Q: What does LDA give for AlN with 33.3% cation-site Sc doping in the layered-hexagonal (h-BN-type) phase, layers held planar (on a wurtzite-phase (0001) template at +1% epitaxial strain, single quasirandom Al32Sc16N48 supercell) (remark: not checked against measurements)?
A: The energy difference from the wurtzite film, E − E_film(wurtzite) is 117.0 meV per formula unit.

Task: estimate the LDA result for Ca-Si co-doped h-BN-like AlN (8.33% Ca, 8.33% Si of cation sites), constrained to be planar (on a wurtzite-phase (0001) template at +3% epitaxial strain, single quasirandom Al40Ca4Si4N48 supercell) (remark: not checked against measurements).
Answer: energy difference from the wurtzite film, E − E_film(wurtzite) 210.4 meV per formula unit

Task: estimate the PBEsol result for GaN with 8.33% cation-site Sc doping in the layered-hexagonal (h-BN-type) phase, layers held planar (on a wurtzite-phase (0001) template at +2% epitaxial strain, single quasirandom Ga44Sc4N48 supercell) (remark: not checked against measurements).
Answer: energy difference from the wurtzite film, E − E_film(wurtzite) 392.5 meV per formula unit

Task: estimate the r²SCAN+rVV10 result for layered hexagonal (held flat) AlN with Sc on 25% of the cation sites (clamped to the wurtzite phase's (0001) plane at 0% biaxial strain, one quasi-random Al36Sc12N48 cell) (remark: not checked against measurements).
Answer: energy difference from the wurtzite film, E − E_film(wurtzite) 282.2 meV per formula unit